Simulation summary

B3LYP predicts that Cu3VSeS3 (No. 160) (remark: doubtful: it includes the strain energy of another functional's geometry) has a ΔE_mix vs. P-43m Cu3VS4 and P-43m Cu3VSe4 of -0.186 meV/atom.